- bare TiN (100) substrate, Si atom (bonded to 3 H, and to 2 Ti of the surface) of intact adsorbed SiH3, coverage 0.86 per nm²: r2SCAN ΔSCF on r2SCAN+rVV10 geometries (remark: its lab check passed, but had no case like this) core-level Si 2p3/2 binding energy (from the Fermi level, calibrated to one measured line) 99.81 eV
- α-cristobalite SiO2(101) surface with 4.9 single silanol groups per nm², Si atom (in C3H9ClSbSiTe; bonded to 3 C and Te) of the adsorbed product of the step O-SbCl2* + Te(SiMe3)2 → O-SbCl(Te(SiMe3))* + SiMe3Cl (earlier: SbCl3 binds at O-H and loses Cl as HCl), coverage 0.61 per nm²: HSE06 ΔSCF on r2SCAN+rVV10 geometries (remark: its lab check passed, but had no case like this; the product may have lower forms; less sure, as electrons probably drifted into a level that the hole pulls down) core-level Si 2p3/2 binding energy (from the vacuum level of the adsorbate-free surface, calibrated to one measured line) 105.82 eV, core-level Si 2p3/2 binding-energy shift (relative to the substrate's own line) -2.87 eV